DFT results

Within r2SCAN+SOC, hexagonal IrLa(10-10) surface [No. 194] (11.5 Å thick) is found to have a density of states within about 0.2 eV of the Fermi energy of 0.596 states/eV per atom.
Within r2SCAN, trigonal SnAuAs(11-20) surface [No. 156] (7.8 Å thick) is found to have a density of states within about 0.2 eV of the Fermi energy of 0.416 states/eV per atom.
tetragonal AlZn2Ti5(100) surface [No. 139] (4.0 Å thick) was studied in r2SCAN, where its density of states within about 0.2 eV of the Fermi energy equals 1.107 states/eV per atom.
The (100) surface of ScZrTiAl [P4/nmm] (6.2 Å film) was studied in MS1, where its density of states within about 0.2 eV of the Fermi energy equals 1.434 states/eV per atom.
Within PBEsol, the (110) surface of NiAl4 [I4/mmm] (3.9 Å film) is found to have a density of states within about 0.2 eV of the Fermi energy of 0.554 states/eV per atom.
The (100) surface of YSc2ZrSb2 [I4mm] (6.2 Å film) was studied in r2SCAN, where its density of states within about 0.2 eV of the Fermi energy equals 0.999 states/eV per atom.
Within BEEF-vdW, the (001) surface of BaY3Ru [Pmma] (19.9 Å film) is found to have a density of states within about 0.2 eV of the Fermi energy of 1.123 states/eV per atom.
Within HISS+SOC, hexagonal Sn2Al3PtCa3(10-10) surface [No. 189] (6.3 Å thick) (remark: doubtful) is found to have a density of states within about 0.2 eV of the Fermi energy of 0.555 states/eV per atom.
rhombohedral SnAg6Mg8(11-20) surface [No. 148] (8.0 Å thick) was studied in r2SCAN (remark: doubtful), where its density of states within about 0.2 eV of the Fermi energy equals 0.323 states/eV per atom.
Within HSE12s+SOC, tetragonal InIr2Zr(100) surface [No. 139] (6.4 Å thick) is found to have a density of states within about 0.2 eV of the Fermi energy of 0.671 states/eV per atom.
Within TASK, a slab model of the (110) surface of Ni2ZrMg (≈9-Å-thick layer) is found to have a density of states within about 0.2 eV of the Fermi energy of 0.595 states/eV per atom.
tetragonal CuPt5W4 [No. 123] was studied in LDA, where its density of states within about 0.2 eV of the Fermi energy equals 0.634 states/eV per atom.
monoclinic AlGa3Pt2Sc2(010) surface [No. 8] (8.4 Å thick) was studied in PBEsol, where its density of states within about 0.2 eV of the Fermi energy equals 0.489 states/eV per atom.
The (110) surface of Ba5AgZn4 [P4/mmm] (5.7 Å film) was studied in LDA, where its density of states within about 0.2 eV of the Fermi energy equals 0.842 states/eV per atom.
Within LDA, orthorhombic PtRhGe2 [No. 31] is found to have a density of states within about 0.2 eV of the Fermi energy of 0.196 states/eV per atom.
monoclinic Ag2AuBa4(110) surface [No. 12] (13.8 Å thick) was studied in r2SCAN+SOC, where its density of states within about 0.2 eV of the Fermi energy equals 0.775 states/eV per atom.